First-principles data

Task: estimate the r2SCAN meta-GGA result for substitutional P on the Al site at the Al3Sc(111)/Ru(0001) coincidence interface (substituting on the most compressed Al site, one solute atom per 0.87 nm², matched at 3:13 surface cells, rotated by 16.1°, Ru strained by 2.7% and 2.7%) (remark: not checked against measurements; an idealized interface, with no sites tried inside the Ru).
Answer: segregation energy relative to a substitutional site in bulk Al3Sc (negative = favorable segregation) -0.48 eV